BiCd2O6Sb [R3] by SevenNet-l3i5 (machine-learned potential) → elastic stiffness coefficient c44 30.05 GPa, Γ-point frequency of the computational cell's topmost phonon branch 624.6 cm⁻¹, E_mix (ref. CdBiO3 and CdSbO3, both R3) -125.4 meV atom⁻¹, Poisson's ratio (Voigt–Reuss–Hill average) 0.345, longitudinal wave velocity of the polycrystalline aggregate 4.474 km s⁻¹, transverse sound velocity v_t of the polycrystalline aggregate 2.179 km s⁻¹
hafnium tungsten carbide HfWC [P31m], neutral W antisite on the Hf site, 27-atom simulation cell, with respect to the elemental phases by MACE-MPA-0 (machine-learned potential) → E_f 1.01 eV
Ta2VMo3 [P4/mmm], (101) surface, 6.0 Å film by r2SCAN+SOC → work function 3.79 eV
potassium cadmium chloride K4CdCl6 [R-3c], neutral vacancy on the K sublattice (8-fold site), 44 atoms/cell by DFT-r2SCAN → mean outward relaxation of the nearest neighbours around the defect 0.106 angstrom, displacement d_max of the most displaced host atom 0.168 angstrom
TaRhCu4 intermetallic [F-43m] by rMS-RPBEl → enthalpy of formation -0.14 eV/atom
Sr4PoS3 [Pm-3m] by DFT-PBEsol → longitudinal wave velocity of the polycrystalline aggregate 4.271 km s⁻¹, transverse sound velocity v_t of the polycrystalline aggregate 2.513 km s⁻¹, elastic Debye temperature θ_D 267.2 K
Sn5Se6 [C2/m], (010) surface, 18.4 Å film by TM → DOS within ~0.2 eV of E_F 0.235 states/eV per atom
HfTa5C5 [C2/m], neutral Ta vacancy (site 1 of 3), 33-atom cell, from the pure elements by DFT-PBEsol → E_f 4.02 eV